First-principles data

Compound, Space group, Theory, Result
B2BaIr2, "Fddd, No. 70", DFT-r2SCAN, states at the Fermi level 0.22 per eV per atom
CdF6HgK, "P312, No. 149", DFT-r2SCAN, site moments (Hg) 0.28 μB; site moments (F) 0.12 μB
IrK3Na2O6, "C2/m, No. 12", DFT-HSE06, computed band gap 0.90 eV
Ga8La3Zn3, "C2/m, No. 12", DFT-r2SCAN, width of hyperbolic range 0.00 eV; mean interband ε2 from 800 to 2500 nm 47
CrO9Se3, "Cc, No. 9", DFT-r2SCAN, mean electron mass 1.80 electron masses
BaCl6Mg2, "P-31m, No. 162", r2SCAN+rVV10, field gradient Vzz (Ba) -3.90 ×10²¹ V/m²; field gradient's asymmetry (Ba) 0.00; quadrupole coupling size (Ba) 22.2 MHz; highest NQR line (Ba) 11.1 MHz; field gradient Vzz (Mg) 0.00 ×10²¹ V/m²; field gradient Vzz (Cl) -4.97 ×10²¹ V/m²
POF3, P-3m1, r2SCAN+rVV10, nearest neighbours (P–O) 1.45 Å; nearest neighbours (P–F) 1.52 Å
CaCsS4V, "P2_1/m, No. 11", r2SCAN+rVV10, mean electron mass 2.00 electron masses
Pd4Ga3, R-3, DFT-r2SCAN, elastic constant (C11) 225 GPa; elastic constant (C12) 130 GPa; elastic constant (C13) 102 GPa; elastic constant (C33) 231 GPa; elastic constant (C44) 21.8 GPa; elastic constant (C14) -2.1 GPa
Nb2VSe6, P-1, DFT-HSE06, computed band gap 0.27 eV
Ca6SbSi2, "Immm, No. 71", DFT-r2SCAN, wavelength (dip in reflectance) 560 nm; reflectance (dip in reflectance) 37 %
LiN, Immm, DFT-r2SCAN, interband ε2 (3 eV) 0.84; interband ε2 (5 eV) 1.3
Cs3NpS8Sc3, "R-3m, No. 166", r2SCAN+rVV10, distance to the next valence band of its spin 0.21 eV
Br4ITl5, "I4/mmm, No. 139", r2SCAN+rVV10, electron density of states mass 0.88 m_e; effective density of conduction states at 300 K 2.1e+19 per cm³; distance to the next conduction band 0.10 eV; hole mass 0.39 m_e; hole density of states mass 1.2 m_e; effective density of valence states at 300 K 3.2e+19 per cm³
Ag4Ga, "I4/m, No. 87", DFT-r2SCAN, plasma frequency 7.81 eV; rms Fermi velocity 12.1 ×10⁵ m/s; resistivity times mean free path 10.1 ×10⁻¹⁶ Ω m²; lowest plasma frequency 7.70 eV; highest plasma frequency 7.86 eV; resistivity times mean free path along best axis 10.1 ×10⁻¹⁶ Ω m²
Fe2O7Rb8, "P2_1/c, No. 14", r2SCAN+U, elastic constant (C11) 73.3 GPa; elastic constant (C12) 24.7 GPa; elastic constant (C13) 20.0 GPa; elastic constant (C22) 65.3 GPa; elastic constant (C23) 24.8 GPa; elastic constant (C33) 55.2 GPa